Calculated properties

Within DFT-r2SCAN, Ag5Ni4 in I4/mmm is found to have a computed band gap of 0.00 eV. NaGaBi in C2/m, No. 12 was studied in TM, where its computed band gap equals 0.00 eV. Within vdW-DF2, Ti5Ta in Amm2, No. 38 is found to have a computed band gap of 0.00 eV. SnAsO4F in C2/m, No. 12 was studied in HSEsol, where its computed band gap equals 4.17 eV. Within DFT-r2SCAN, Zr2N in I4_1/amd, No. 141 is found to have a computed band gap of 0.00 eV. Ca3Re2O7 in I4/mmm, No. 139 was studied in DFT-r2SCAN, where its computed band gap equals 0.00 eV. PuSi3 in Pm-3m, No. 221 was studied in DFT-HSE06 (remark: not the ground state), where its computed band gap equals 0.00 eV. TaSn3S4Te4 in Pm (on the lattice of TaMo3S4Te4) was studied in optPBE-vdW, where its computed band gap equals 0.00 eV.